Q: What does r2SCAN+rVV10 give for orthorhombic SnInBa2Te5 in Cmc21?
A: The electrons per atom (filled shells, Ba 5p) is 6.0, the band centre from the Fermi level (filled shells, Ba 5p) is -13.18 eV, the electrons per atom (filled shells, In 5s) is 1.1, the band centre from the Fermi level (filled shells, In 5s) is -6.01 eV, the electrons per atom (filled shells, In 5p) is 1.8 and the electrons per atom (filled shells, Sn 5s) is 1.7.

Q: What does r2SCAN give for Y2InN in Cmcm?
A: The absorption of a small sphere in water (400 to 700 nm) is 17 μm²/μm³ and the absorption of a small sphere in water (700 to 1350 nm) is 6.7 μm²/μm³.

Q: What does r2SCAN+SOC give for Cu2MgSiS4 in I-42m?
A: The r2SCAN gap with the coupling is 2.10 eV.
Measurements on Cu2MgSiS4 (orthorhombic, Pmn21) find a band gap of 3.2 eV.

Q: What does r2SCAN give for hexagonal Mo2Zr in P63/mmc?
A: The permittivity at 633 nm (ε1) is -5.2 and the permittivity at 633 nm (ε2) is 34.